{"compound": "BeCd3S10Zn6", "space_group": "Pm", "method": "r²SCAN", "energy of formation [eV per atom]": -0.9}
{"compound": "ordered CdPbS0.5SeTe0.5", "space_group": "Amm2", "method": "OFR2", "computed band gap [eV]": 0.9}
{"compound": "AsSe", "space_group": "P21/c", "system": "+2% uniaxial strain along [010]", "method": "HSE06+D3(BJ)", "computed band gap [eV]": 1.9, "measured": "unstrained AsSe (amorphous): optical gap = 1.55 eV (298 K, photon energy where absorption coefficient is about 8 cm-1, optical transmission)"}
{"compound": "Hf4Pd2AgAu5", "space_group": "I4mm", "system": "I4mm order with 10% unlike pairs", "method": "HSE", "remark": "doubtful: it includes the strain energy of another functional's geometry", "energy relative to the I4mm order with 40% unlike pairs [meV/atom]": 6.699}
{"compound": "FeO6Sb2", "space_group": "P-31m", "method": "GGA-PBEsol", "bulk modulus [GPa]": 146}
{"compound": "HgZnTe2", "space_group": "P63mc", "method": "HSE", "computed smallest direct gap [eV]": 0.596}
{"compound": "rutile vanadium(IV) oxide", "space_group": "P42/mnm", "system": "+3% strain along the [110] axis, no transverse cell relaxation", "method": "GGA-PBEsol", "density of states within about 0.2 eV of the Fermi level [states/eV per atom]": 0.532, "spin polarisation near the Fermi level [%]": 84.08, "largest spin moment on one atom [μB]": 1.057, "energy relative to the unstrained cell [meV/atom]": 12.67, "uniaxial stress, positive in tension [GPa]": 13.82}
{"compound": "Cl8PbSrZn2", "space_group": "I-4", "method": "r²SCAN", "volume [Å³ per atom]": 25}
{"compound": "Al2As5In4N", "space_group": "P3m1", "method": "PET-OMat-S+D3(BJ) (machine-learned potential)", "bulk modulus [GPa]": 64}
{"compound": "Kr (krypton)", "space_group": "Fm-3m", "method": "PBEsol+D3", "mean electron mass [electron masses]": 0.45, "measured": "Kr (solid, Fm-3m): electron mass = 0.5 m_e (from Wannier series of methyl iodide impurity, impurity absorption spectra)"}
{"compound": "ordered Sb2Se0.5Te2.5", "space_group": "Imm2", "method": "GGA-PBEsol", "energy of formation [eV per atom]": 0.0}
{"compound": "LiSe2Ti", "space_group": "P-3m1", "system": "under 4 GPa", "method": "PET-OMat-S (machine-learned potential)", "volume [Å³ per atom]": 17}
{"compound": "V7Zn", "space_group": "I4/mmm", "method": "SG4", "volume [Å³ per atom]": 13}
{"compound": "CrOPSi", "space_group": "Pmc21", "system": "+−+− spin arrangement", "method": "GGA-PBEsol", "computed band gap [eV]": 0.0}
{"compound": "AlAs3BGa", "space_group": "Cm", "method": "SCAN", "computed band gap [eV]": 0.9}
{"compound": "In2Ga5PBi6", "space_group": "R3m", "method": "GGA-PBEsol", "density of states within about 0.4 eV of the Fermi level [states/eV per atom]": 0.159}
{"compound": "BaCuF6Ni", "space_group": "C2", "method": "GGA-PBEsol", "volume [Å³ per atom]": 15}
{"compound": "AuSe (gold monoselenide)", "space_group": "I4/m", "method": "GGA-PBEsol", "density of states within about 0.2 eV of the Fermi level [states/eV per atom]": 0.280}
{"compound": "Al6PtRu5", "space_group": "Cmmm", "method": "r²SCAN", "density of states within about 0.4 eV of the Fermi level [states/eV per atom]": 0.547}
{"compound": "C13H16Ru", "space_group": "P-1", "system": "under 8 GPa", "method": "rVV10", "lowest optical phonon at the zone centre (negative if imaginary) [cm⁻¹]": 70.79}
{"compound": "Hf2Zr2Se7Te", "space_group": "Pm", "system": "-0.75% uniaxial strain along [100]", "method": "MACE-MPA-0+D3(BJ) (machine-learned potential)", "volume [Å³ per atom]": 25}
{"compound": "Tl2SnSeTe", "space_group": "P21/m", "system": "on the lattice of K2SnSeTe", "method": "mTASK", "remark": "doubtful", "onset of strong absorption (10 per μm) [eV]": 1.881, "reflectance at 589 nm [%]": 29.12}
{"compound": "Al4Co5Ta", "space_group": "P4/mmm", "method": "r²SCAN", "volume [Å³ per atom]": 12}
{"compound": "Cu2LiSbSe4", "space_group": "I-42m", "method": "HSE", "computed band gap [eV]": 0.7}